Relaxed structures from a DFT study of Si on Ag's site at the 1/2⟨110⟩ edge dislocation in Ag (Fm-3m)

They can include metastable forms and reference structures, such as a clean host or a free molecule. Learned potentials proposed many of the starting structures, and made any amorphous part.

The defect in the dipole's cell (Ag743Si), relaxed in PBEsol with the first 504 atoms held:
744
Lattice="44.7243 0 0 0.0742 28.0606 2.4825 0 0 9.93" pbc="T T T"
Ag 2.851 1.278 0.74
Ag 17.828 1.309 0.727
Ag 5.831 1.37 0.713
Ag 8.823 1.406 0.7
Ag 11.834 1.407 0.698
Ag 14.84 1.382 0.706
Ag 21.371 8.113 0.733
Ag 35.686 0.871 0.828
Ag 38.652 0.923 0.821
Ag 41.619 1.02 0.801
Ag 44.594 1.149 0.772
Ag 20.813 1.187 0.76
Ag 2.205 8.219 0.763
Ag 18.615 8.267 0.823
Ag 4.942 8.344 0.886
Ag 15.89 8.344 0.969
Ag 7.666 8.354 1.034
Ag 10.408 8.318 1.119
Ag 13.159 8.323 1.093
Ag 7.291 3.689 1.427
Ag 10.323 3.689 1.405
Ag 13.361 3.683 1.412
Ag 16.388 3.652 1.448
Ag 22.384 3.413 1.539
Ag 1.283 3.509 1.516
Ag 19.396 3.549 1.497
Ag 4.277 3.631 1.471
Ag 34.165 10.188 1.512
Ag 36.99 10.206 1.524
Ag 39.812 10.262 1.542
Ag 28.304 3.215 1.581
Ag 31.247 3.175 1.585
Ag 34.188 3.17 1.587
Ag 37.128 3.201 1.586
Ag 25.353 3.294 1.567
Ag 40.073 3.27 1.574
Ag 43.03 3.377 1.551
Ag 42.62 10.367 1.566
Ag 0.684 10.513 1.605
Ag 20.121 10.562 1.635
Ag 39.712 17.345 1.584
Ag 3.462 10.659 1.667
Ag 6.243 10.733 1.748
Ag 17.342 10.686 1.708
Ag 42.49 17.479 1.653
Ag 0.55 17.631 1.697
Ag 3.353 17.748 1.724
Ag 6.171 17.817 1.743
Ag 14.646 17.824 1.748
Ag 9.02 10.729 1.817
Ag 11.79 10.718 1.832
Ag 14.562 10.723 1.789
Ag 8.997 17.844 1.758
Ag 11.822 17.844 1.761
Ag 8.808 5.973 2.09
Ag 11.844 5.965 2.076
Ag 14.892 5.957 2.115
Ag 17.975 5.896 2.209
Ag 5.738 5.956 2.161
Ag 41.464 5.625 2.344
Ag 23.972 5.651 2.331
Ag 44.409 5.737 2.311
Ag 21.005 5.773 2.288
Ag 2.676 5.865 2.253
Ag 29.819 5.511 2.363
Ag 32.726 5.492 2.366
Ag 35.631 5.503 2.367
Ag 38.542 5.545 2.361
Ag 26.904 5.562 2.354
Ag 38.371 12.588 2.378
Ag 41.173 12.672 2.41
Ag 43.964 12.809 2.443
Ag 7.437 27.154 2.445
Ag 10.408 27.176 2.444
Ag 13.383 27.163 2.445
Ag 2.026 12.96 2.481
Ag 4.818 13.067 2.527
Ag 40.976 19.775 2.482
Ag 40.269 26.726 2.541
Ag 43.249 26.849 2.509
Ag 1.503 26.981 2.479
Ag 4.472 27.089 2.455
Ag 16.354 27.112 2.452
Ag 7.614 13.105 2.576
Ag 10.404 13.104 2.605
Ag 13.193 13.098 2.594
Ag 15.985 13.076 2.55
Ag 43.745 19.926 2.555
Ag 1.839 20.052 2.575
Ag 4.688 20.14 2.578
Ag 7.549 20.188 2.581
Ag 10.413 20.203 2.584
Ag 13.275 20.193 2.583
Ag 37.287 26.649 2.564
Ag 1.36 1.215 3.238
Ag 4.34 1.331 3.207
Ag 19.32 1.252 3.226
Ag 7.325 1.394 3.187
Ag 10.328 1.41 3.181
Ag 13.339 1.399 3.183
Ag 16.335 1.353 3.197
Ag 31.307 7.837 3.17
Ag 34.17 7.833 3.171
Ag 25.595 7.933 3.179
Ag 28.447 7.867 3.174
Ag 37.033 7.854 3.174
Ag 39.893 7.911 3.177
Ag 22.768 8.042 3.195
Ag 42.737 8.008 3.181
Ag 0.821 8.142 3.21
Ag 39.749 14.986 3.238
Ag 34.2 0.86 3.31
Ag 37.169 0.891 3.308
Ag 40.134 0.966 3.295
Ag 43.105 1.082 3.269
Ag 19.987 8.192 3.252
Ag 3.578 8.291 3.299
Ag 42.539 15.107 3.282
Ag 0.601 15.26 3.319
Ag 17.251 8.322 3.375
Ag 6.304 8.363 3.445
Ag 3.395 15.386 3.351
Ag 6.198 15.457 3.383
Ag 9.004 15.478 3.409
Ag 11.808 15.476 3.415
Ag 14.612 15.46 3.395
Ag 0.195 22.325 3.434
Ag 3.134 22.431 3.405
Ag 6.052 22.502 3.391
Ag 8.961 22.537 3.387
Ag 11.866 22.54 3.388
Ag 14.774 22.515 3.392
Ag 14.527 8.338 3.522
Ag 41.941 22.197 3.485
Ag 9.034 8.334 3.572
Ag 11.785 8.315 3.603
Ag 38.895 22.092 3.571
Ag 5.781 3.67 3.93
Ag 8.806 3.692 3.894
Ag 11.843 3.686 3.887
Ag 14.876 3.675 3.91
Ag 23.871 3.349 4.037
Ag 41.549 3.32 4.047
Ag 44.516 3.442 4.017
Ag 20.892 3.481 4.002
Ag 2.778 3.575 3.977
Ag 17.894 3.609 3.955
Ag 35.578 10.193 3.999
Ag 38.402 10.228 4.015
Ag 41.218 10.309 4.035
Ag 26.83 3.249 4.058
Ag 29.776 3.19 4.066
Ag 32.718 3.168 4.068
Ag 35.658 3.181 4.069
Ag 38.599 3.23 4.064
Ag 44.016 10.436 4.065
Ag 2.073 10.59 4.115
Ag 41.101 17.405 4.104
Ag 18.733 10.634 4.151
Ag 4.852 10.708 4.189
Ag 15.952 10.715 4.233
Ag 43.88 17.557 4.16
Ag 1.949 17.695 4.195
Ag 4.76 17.789 4.216
Ag 7.584 17.835 4.234
Ag 10.41 17.846 4.244
Ag 13.234 17.837 4.239
Ag 43.327 24.556 4.23
Ag 1.575 24.684 4.197
Ag 4.529 24.784 4.176
Ag 7.472 24.844 4.168
Ag 16.298 24.805 4.175
Ag 10.412 24.866 4.168
Ag 13.353 24.854 4.169
Ag 7.633 10.738 4.27
Ag 10.406 10.721 4.314
Ag 13.175 10.72 4.3
Ag 40.337 24.427 4.273
Ag 16.433 5.937 4.64
Ag 7.278 5.972 4.6
Ag 10.327 5.968 4.559
Ag 13.363 5.963 4.571
Ag 19.499 5.839 4.736
Ag 4.199 5.92 4.693
Ag 28.363 5.532 4.842
Ag 31.273 5.498 4.847
Ag 34.178 5.494 4.849
Ag 37.086 5.52 4.848
Ag 25.441 5.602 4.827
Ag 40.001 5.581 4.837
Ag 22.495 5.708 4.795
Ag 42.932 5.678 4.812
Ag 1.173 5.801 4.769
Ag 36.968 12.568 4.845
Ag 39.773 12.623 4.877
Ag 42.57 12.736 4.909
Ag 0.633 12.886 4.944
Ag 39.609 19.711 4.902
Ag 2.988 27.04 4.948
Ag 5.954 27.127 4.931
Ag 14.869 27.143 4.93
Ag 17.839 27.069 4.942
Ag 8.922 27.17 4.926
Ag 11.896 27.174 4.927
Ag 3.421 13.022 4.986
Ag 17.383 13.045 5.007
Ag 6.216 13.094 5.035
Ag 42.354 19.851 5.01
Ag 38.779 26.68 5.037
Ag 41.759 26.784 5.008
Ag 44.739 26.916 4.976
Ag 9.01 13.107 5.078
Ag 11.798 13.101 5.087
Ag 14.588 13.092 5.058
Ag 0.425 19.994 5.052
Ag 3.261 20.101 5.06
Ag 6.118 20.168 5.062
Ag 8.981 20.199 5.065
Ag 11.844 20.201 5.067
Ag 14.705 20.178 5.064
Ag 44.594 1.149 5.736
Ag 20.813 1.187 5.725
Ag 2.851 1.278 5.705
Ag 17.828 1.309 5.692
Ag 5.831 1.37 5.678
Ag 8.823 1.406 5.665
Ag 11.834 1.407 5.663
Ag 14.84 1.382 5.671
Ag 29.877 7.848 5.654
Ag 32.739 7.832 5.652
Ag 35.602 7.84 5.655
Ag 27.019 7.895 5.659
Ag 38.464 7.878 5.658
Ag 24.177 7.982 5.667
Ag 41.318 7.954 5.66
Ag 21.371 8.113 5.698
Ag 44.147 8.07 5.673
Ag 2.206 8.219 5.728
Ag 38.352 14.95 5.695
Ag 41.145 15.039 5.744
Ag 35.686 0.87 5.793
Ag 38.651 0.923 5.786
Ag 41.619 1.02 5.766
Ag 18.615 8.267 5.788
Ag 43.932 15.184 5.784
Ag 1.997 15.329 5.818
Ag 4.796 15.429 5.849
Ag 4.942 8.344 5.851
Ag 15.89 8.344 5.934
Ag 16.013 15.44 5.86
Ag 7.601 15.472 5.88
Ag 10.407 15.479 5.898
Ag 13.21 15.471 5.89
Ag 43.437 22.262 5.939
Ag 1.668 22.382 5.9
Ag 4.594 22.471 5.879
Ag 7.507 22.523 5.871
Ag 10.414 22.542 5.87
Ag 13.32 22.531 5.872
Ag 7.666 8.354 5.999
Ag 40.428 22.137 6.005
Ag 10.408 8.318 6.084
Ag 13.159 8.323 6.058
Ag 4.277 3.631 6.436
Ag 7.291 3.689 6.392
Ag 10.324 3.689 6.37
Ag 13.361 3.683 6.378
Ag 16.388 3.652 6.413
Ag 28.304 3.215 6.546
Ag 25.353 3.294 6.532
Ag 40.073 3.27 6.54
Ag 22.384 3.413 6.504
Ag 43.03 3.377 6.516
Ag 1.283 3.509 6.481
Ag 19.396 3.549 6.462
Ag 34.165 10.188 6.477
Ag 36.99 10.206 6.489
Ag 39.812 10.262 6.507
Ag 42.62 10.367 6.531
Ag 39.712 17.345 6.549
Ag 31.247 3.175 6.55
Ag 34.188 3.17 6.552
Ag 37.128 3.201 6.55
Ag 0.684 10.512 6.57
Ag 20.121 10.562 6.6
Ag 3.462 10.659 6.632
Ag 42.49 17.479 6.618
Ag 8.942 24.859 6.65
Ag 6.243 10.733 6.713
Ag 17.343 10.687 6.673
Ag 0.55 17.631 6.662
Ag 3.353 17.748 6.689
Ag 6.171 17.817 6.708
Ag 8.997 17.844 6.723
Ag 11.822 17.844 6.725
Ag 14.646 17.824 6.713
Ag 41.834 24.489 6.733
Ag 0.092 24.622 6.695
Ag 3.054 24.738 6.667
Ag 6.001 24.819 6.653
Ag 14.825 24.834 6.654
Ag 11.883 24.864 6.651
Ag 9.02 10.73 6.781
Ag 11.79 10.718 6.797
Ag 14.563 10.723 6.754
Ag 38.835 24.379 6.779
Ag 11.843 5.965 7.041
Ag 5.738 5.956 7.126
Ag 8.807 5.973 7.055
Ag 14.893 5.957 7.08
Ag 2.676 5.865 7.218
Ag 17.974 5.896 7.174
Ag 29.819 5.511 7.328
Ag 32.726 5.492 7.331
Ag 35.631 5.503 7.332
Ag 38.542 5.546 7.326
Ag 26.904 5.562 7.319
Ag 41.464 5.625 7.309
Ag 23.972 5.651 7.296
Ag 44.409 5.737 7.276
Ag 21.005 5.773 7.252
Ag 38.371 12.589 7.343
Ag 41.173 12.673 7.375
Ag 43.964 12.809 7.408
Ag 2.026 12.96 7.446
Ag 40.976 19.775 7.447
Ag 1.503 26.981 7.444
Ag 4.472 27.089 7.42
Ag 16.354 27.112 7.416
Ag 7.437 27.154 7.41
Ag 10.408 27.176 7.409
Ag 13.383 27.163 7.411
Ag 4.818 13.067 7.492
Ag 7.614 13.105 7.541
Ag 15.985 13.076 7.515
Ag 43.745 19.926 7.52
Ag 1.839 20.052 7.54
Ag 4.688 20.14 7.543
Ag 7.549 20.188 7.546
Ag 10.413 20.203 7.549
Ag 13.275 20.193 7.548
Ag 37.287 26.649 7.529
Ag 40.269 26.726 7.506
Ag 43.249 26.849 7.474
Ag 10.404 13.104 7.57
Ag 13.192 13.098 7.559
Ag 10.327 1.41 8.146
Ag 13.339 1.398 8.148
Ag 31.307 7.837 8.135
Ag 34.17 7.833 8.136
Ag 25.595 7.933 8.144
Ag 28.447 7.867 8.139
Ag 37.033 7.854 8.139
Ag 39.893 7.911 8.141
Ag 42.737 8.008 8.146
Ag 43.105 1.082 8.234
Ag 1.36 1.215 8.203
Ag 4.34 1.331 8.172
Ag 19.32 1.252 8.191
Ag 7.325 1.394 8.152
Ag 16.335 1.353 8.162
Ag 22.768 8.043 8.16
Ag 0.821 8.142 8.175
Ag 19.987 8.192 8.217
Ag 39.749 14.986 8.203
Ag 42.539 15.107 8.247
Ag 34.2 0.86 8.275
Ag 37.169 0.891 8.273
Ag 40.134 0.966 8.26
Ag 3.578 8.291 8.264
Ag 17.251 8.322 8.34
Ag 0.601 15.26 8.284
Ag 3.395 15.386 8.316
Ag 6.198 15.457 8.348
Ag 6.304 8.363 8.41
Ag 9.004 15.478 8.374
Ag 11.808 15.476 8.38
Ag 14.612 15.46 8.36
Ag 41.941 22.198 8.45
Ag 0.196 22.325 8.399
Ag 3.134 22.43 8.37
Ag 6.052 22.502 8.356
Ag 8.961 22.537 8.352
Ag 11.866 22.54 8.353
Ag 14.774 22.515 8.357
Ag 9.034 8.333 8.537
Ag 14.527 8.338 8.487
Ag 38.895 22.092 8.536
Ag 11.785 8.315 8.568
Ag 2.778 3.575 8.942
Ag 17.894 3.609 8.92
Ag 5.782 3.67 8.895
Ag 8.805 3.692 8.86
Ag 11.843 3.686 8.852
Ag 14.877 3.675 8.874
Ag 26.83 3.249 9.023
Ag 29.776 3.19 9.031
Ag 32.718 3.168 9.033
Ag 35.658 3.181 9.034
Ag 38.599 3.23 9.029
Ag 23.871 3.349 9.002
Ag 41.55 3.319 9.012
Ag 44.516 3.442 8.982
Ag 20.893 3.481 8.967
Ag 35.578 10.193 8.964
Ag 38.402 10.228 8.98
Ag 41.218 10.309 9
Ag 44.016 10.436 9.03
Ag 2.073 10.59 9.08
Ag 18.732 10.634 9.116
Ag 41.101 17.405 9.068
Ag 43.88 17.557 9.124
Ag 4.529 24.783 9.141
Ag 7.472 24.844 9.133
Ag 16.298 24.805 9.14
Ag 10.413 24.866 9.133
Ag 13.353 24.854 9.134
Ag 4.852 10.708 9.154
Ag 7.633 10.737 9.235
Ag 15.952 10.715 9.198
Ag 1.949 17.695 9.159
Ag 4.761 17.789 9.18
Ag 7.584 17.835 9.198
Ag 10.41 17.847 9.208
Ag 13.234 17.837 9.203
Ag 40.337 24.427 9.238
Ag 43.327 24.556 9.195
Ag 1.575 24.684 9.162
Ag 10.405 10.721 9.279
Ag 13.175 10.721 9.265
Ag 10.328 5.968 9.524
Ag 13.363 5.963 9.535
Ag 16.434 5.937 9.606
Ag 7.278 5.973 9.566
Ag 1.173 5.801 9.734
Ag 19.5 5.839 9.701
Ag 4.199 5.92 9.658
Ag 28.363 5.532 9.807
Ag 31.273 5.498 9.812
Ag 34.178 5.494 9.814
Ag 37.086 5.52 9.813
Ag 25.441 5.602 9.792
Ag 40.001 5.581 9.802
Ag 22.495 5.708 9.76
Ag 42.932 5.678 9.777
Ag 36.968 12.568 9.81
Ag 39.773 12.623 9.842
Ag 42.57 12.736 9.874
Ag 0.633 12.886 9.909
Ag 39.609 19.711 9.866
Ag 44.739 26.916 9.94
Ag 2.988 27.04 9.912
Ag 5.954 27.127 9.895
Ag 14.869 27.143 9.894
Ag 17.839 27.069 9.906
Ag 8.921 27.17 9.89
Ag 11.896 27.174 9.892
Ag 3.421 13.022 9.951
Ag 17.383 13.045 9.972
Ag 6.216 13.094 10
Ag 9.01 13.106 10.043
Ag 14.588 13.092 10.023
Ag 42.354 19.851 9.974
Ag 0.425 19.994 10.016
Ag 3.261 20.101 10.024
Ag 6.118 20.168 10.026
Ag 8.981 20.199 10.029
Ag 11.844 20.201 10.031
Ag 14.705 20.178 10.028
Ag 38.779 26.68 10.001
Ag 41.759 26.784 9.972
Ag 11.798 13.101 10.052
Ag 29.877 7.848 10.619
Ag 32.739 7.832 10.617
Ag 35.602 7.84 10.62
Ag 27.019 7.895 10.624
Ag 38.464 7.878 10.623
Ag 24.177 7.982 10.632
Ag 41.318 7.954 10.625
Ag 44.147 8.07 10.638
Ag 38.352 14.95 10.66
Ag 41.145 15.039 10.708
Ag 43.932 15.184 10.748
Ag 1.997 15.329 10.782
Ag 4.796 15.429 10.813
Ag 16.014 15.439 10.824
Ag 7.601 15.472 10.844
Ag 4.595 22.471 10.843
Ag 7.507 22.523 10.835
Ag 10.414 22.542 10.834
Ag 13.32 22.531 10.836
Ag 10.406 15.479 10.862
Ag 13.21 15.471 10.854
Ag 43.437 22.262 10.903
Ag 1.668 22.382 10.864
Ag 40.428 22.137 10.969
Ag 3.054 24.739 11.631
Ag 6.002 24.819 11.617
Ag 14.825 24.834 11.618
Ag 8.943 24.859 11.614
Ag 11.883 24.864 11.615
Ag 38.835 24.379 11.743
Ag 41.834 24.489 11.697
Ag 0.092 24.622 11.659
Ag 26.77 0.939 0.817
Ag 29.734 0.877 0.825
Ag 32.707 0.856 0.824
Ag 23.8 1.048 0.792
Ag 28.518 10.222 1.528
Ag 31.339 10.196 1.512
Ag 25.703 10.288 1.553
Ag 22.904 10.409 1.585
Ag 25.843 17.397 1.602
Ag 23.066 17.53 1.665
Ag 20.278 17.671 1.703
Ag 17.469 17.77 1.727
Ag 32.732 19.724 2.138
Ag 29.941 19.735 2.178
Ag 35.502 19.689 2.205
Ag 32.76 12.56 2.336
Ag 35.565 12.559 2.349
Si 27.305 19.65 2.33
Ag 38.239 19.675 2.345
Ag 27.155 12.61 2.386
Ag 29.957 12.574 2.352
Ag 24.358 12.708 2.422
Ag 21.567 12.854 2.457
Ag 18.78 12.997 2.5
Ag 24.671 19.827 2.503
Ag 25.301 26.741 2.53
Ag 22.306 26.886 2.5
Ag 19.326 27.015 2.47
Ag 21.85 19.967 2.565
Ag 19.002 20.081 2.578
Ag 16.14 20.155 2.58
Ag 31.264 26.622 2.564
Ag 34.287 26.626 2.571
Ag 28.273 26.652 2.557
Ag 31.371 14.94 3.149
Ag 34.16 14.931 3.148
Ag 36.953 14.933 3.186
Ag 25.787 15.017 3.244
Ag 28.58 14.956 3.189
Ag 28.25 0.902 3.306
Ag 31.218 0.862 3.306
Ag 25.285 0.989 3.287
Ag 22.311 1.114 3.256
Ag 22.996 15.143 3.288
Ag 20.211 15.3 3.325
Ag 17.415 15.407 3.36
Ag 20.628 22.356 3.428
Ag 17.692 22.453 3.403
Ag 26.676 22 3.529
Ag 23.596 22.223 3.476
Ag 35.822 22.059 3.648
Ag 29.786 22.097 3.666
Ag 32.788 22.072 3.673
Ag 32.769 17.321 3.913
Ag 35.541 17.301 3.945
Ag 27.108 10.248 4.023
Ag 29.927 10.205 4.001
Ag 32.751 10.19 3.992
Ag 27.218 17.341 4.023
Ag 30.004 17.315 3.952
Ag 38.32 17.309 4.023
Ag 24.301 10.34 4.051
Ag 21.511 10.483 4.09
Ag 24.429 17.424 4.121
Ag 21.662 17.599 4.167
Ag 18.87 17.725 4.197
Ag 16.058 17.802 4.221
Ag 25.242 24.414 4.246
Ag 22.225 24.588 4.22
Ag 19.252 24.716 4.191
Ag 28.211 24.337 4.302
Ag 34.302 24.346 4.344
Ag 31.272 24.363 4.346
Ag 37.329 24.351 4.318
Ag 31.376 19.725 4.621
Ag 34.137 19.71 4.64
Ag 28.612 19.714 4.665
Ag 28.555 12.587 4.848
Ag 31.358 12.563 4.823
Ag 34.163 12.555 4.821
Ag 36.88 19.672 4.751
Ag 25.755 12.651 4.885
Ag 22.961 12.774 4.922
Ag 25.921 19.703 4.94
Ag 20.174 12.932 4.961
Ag 23.2 19.888 5.029
Ag 29.76 26.632 5.046
Ag 26.782 26.689 5.027
Ag 23.812 26.802 4.99
Ag 20.818 26.952 4.965
Ag 20.404 20.028 5.056
Ag 17.564 20.123 5.061
Ag 32.783 26.631 5.054
Ag 35.792 26.632 5.051
Ag 29.977 14.941 5.648
Ag 32.767 14.932 5.625
Ag 35.557 14.928 5.646
Ag 27.184 14.976 5.697
Ag 26.769 0.94 5.783
Ag 29.734 0.877 5.79
Ag 32.709 0.858 5.79
Ag 23.797 1.052 5.757
Ag 24.39 15.063 5.754
Ag 21.607 15.228 5.79
Ag 18.815 15.361 5.826
Ag 22.105 22.299 5.934
Ag 19.156 22.412 5.897
Ag 16.231 22.489 5.878
Ag 25.127 22.154 5.985
Ag 28.215 22.079 6.104
Ag 34.301 22.064 6.148
Ag 37.356 22.065 6.098
Ag 31.278 22.076 6.158
Ag 31.388 17.317 6.405
Ag 34.156 17.31 6.403
Ag 28.517 10.222 6.493
Ag 31.339 10.193 6.478
Ag 25.702 10.289 6.518
Ag 28.611 17.321 6.455
Ag 36.931 17.296 6.463
Ag 22.903 10.406 6.551
Ag 25.829 17.36 6.561
Ag 23.057 17.522 6.633
Ag 20.272 17.669 6.667
Ag 17.467 17.77 6.693
Ag 23.728 24.517 6.711
Ag 20.736 24.659 6.686
Ag 17.773 24.766 6.664
Ag 35.818 24.342 6.818
Ag 26.722 24.392 6.769
Ag 29.742 24.351 6.813
Ag 32.787 24.351 6.831
Ag 30.013 19.712 7.114
Ag 32.767 19.72 7.101
Ag 35.516 19.69 7.169
Ag 27.154 12.61 7.349
Ag 29.957 12.568 7.315
Ag 32.761 12.555 7.301
Ag 35.566 12.558 7.314
Ag 27.302 19.693 7.302
Ag 38.245 19.675 7.311
Ag 24.356 12.703 7.389
Ag 21.568 12.857 7.423
Ag 19.327 27.016 7.435
Ag 18.78 12.998 7.466
Ag 24.59 19.811 7.491
Ag 21.813 19.965 7.533
Ag 18.988 20.081 7.545
Ag 16.136 20.155 7.546
Ag 31.273 26.629 7.532
Ag 34.29 26.627 7.538
Ag 28.272 26.655 7.528
Ag 25.294 26.751 7.496
Ag 22.313 26.883 7.459
Ag 31.374 14.931 8.113
Ag 34.162 14.928 8.113
Ag 22.307 1.118 8.224
Ag 28.582 14.945 8.151
Ag 36.954 14.933 8.151
Ag 25.786 15.007 8.212
Ag 28.253 0.903 8.27
Ag 31.22 0.862 8.272
Ag 25.287 0.99 8.254
Ag 23.001 15.151 8.256
Ag 20.213 15.302 8.291
Ag 17.416 15.408 8.326
Ag 23.596 22.236 8.43
Ag 20.624 22.36 8.395
Ag 17.69 22.455 8.368
Ag 26.639 22.108 8.521
Ag 29.742 22.064 8.622
Ag 32.79 22.068 8.636
Ag 35.823 22.059 8.614
Ag 30.004 17.303 8.902
Ag 32.773 17.314 8.878
Ag 35.542 17.3 8.911
Ag 29.927 10.206 8.967
Ag 32.751 10.19 8.959
Ag 24.301 10.342 9.017
Ag 27.109 10.25 8.988
Ag 27.225 17.317 8.983
Ag 38.321 17.309 8.989
Ag 21.511 10.486 9.056
Ag 24.453 17.447 9.085
Ag 21.671 17.602 9.135
Ag 18.874 17.726 9.164
Ag 16.058 17.802 9.186
Ag 25.216 24.46 9.222
Ag 22.225 24.595 9.181
Ag 19.251 24.717 9.156
Ag 28.224 24.34 9.283
Ag 31.261 24.345 9.304
Ag 34.302 24.344 9.311
Ag 37.329 24.352 9.283
Ag 31.394 19.716 9.585
Ag 34.144 19.709 9.609
Ag 28.678 19.664 9.668
Ag 36.882 19.672 9.72
Ag 28.555 12.59 9.816
Ag 31.357 12.567 9.789
Ag 34.162 12.556 9.787
Ag 25.756 12.654 9.854
Ag 22.964 12.783 9.888
Ag 20.175 12.933 9.926
Ag 25.994 19.754 9.933
Ag 20.816 26.954 9.93
Ag 23.225 19.896 9.997
Ag 20.415 20.029 10.026
Ag 17.568 20.123 10.028
Ag 29.767 26.631 10.011
Ag 32.779 26.625 10.017
Ag 35.791 26.632 10.017
Ag 26.786 26.691 9.998
Ag 23.801 26.818 9.963
Ag 32.763 14.937 10.591
Ag 35.555 14.928 10.611
Ag 29.972 14.955 10.616
Ag 27.184 14.982 10.67
Ag 24.396 15.087 10.719
Ag 21.608 15.232 10.756
Ag 18.816 15.362 10.79
Ag 16.231 22.488 10.843
Ag 25.075 22.194 10.939
Ag 22.103 22.302 10.893
Ag 19.156 22.412 10.862
Ag 28.178 21.998 11.077
Ag 31.274 22.066 11.11
Ag 34.298 22.064 11.115
Ag 37.355 22.067 11.063
Ag 28.599 17.345 11.44
Ag 31.373 17.332 11.368
Ag 34.148 17.313 11.371
Ag 36.927 17.297 11.428
Ag 17.772 24.765 11.629
Ag 26.729 24.366 11.732
Ag 23.712 24.529 11.691
Ag 20.733 24.659 11.652
Ag 29.725 24.325 11.767
Ag 32.78 24.347 11.793
Ag 35.817 24.343 11.782
